Computed values

compound & system & functional & remark & core-level In 3d5/2 binding energy (from the vacuum level of the adsorbate-free surface, calibrated to one measured line) [eV] \\
\hline
surface-hydroxylated bixbyite-structured In2O3(111) bearing 3.4 bridge-bonded OH per nm² & surface In atom (bonded to 5 O; 1.3 Å below the adsorbate-free surface's top heavy atom) beside reacted SiMe3Cl (split into C3H9Si (on O) and Cl (on In)), adsorbate coverage of 0.56 per nm² & HSE06 ΔSCF on r2SCAN+rVV10 geometries & its lab check passed, but had no case like this; its calibration, in a metal, may not carry over; other products may be lower & 448.53 \\